crystal	system	functional	remark	segregation energy at the most stable site, relative to a substitutional site in bulk Mo (negative = favorable segregation) [eV]
Ag at the Σ11 (332)[1-10] symmetric tilt grain boundary in bcc Mo	one solute atom per 0.93 nm²	DFT-r2SCAN	this method missed its lab check	-1.02